With rev-vdW-DF2, we obtain for Zn(acac) adsorbed on Ni(111) (acac: acetylacetonate) a d(Zn_ads–Ni_surf), shortest of 2.43 Å, a d(O_ads–Ni_surf), shortest of 2.04 Å, a maximum C-C bond length within the adsorbate of 1.51 Å, a largest Zn-O bond length inside the adsorbate of 2.18 Å and a C–O bond length in the adsorbate of 1.29 Å.